Computed values

According to DFT-PBE, K₂PbSiTe₄ (C2/m) (biaxially strained by -0.75% in the (001) plane) has a mean density of states in a window of roughly ±0.2 eV centred on E_F of 0.507 states/eV per atom, a strain energy of 0.597 meV/atom and an average in-plane stress (tensile positive) of -0.344 GPa.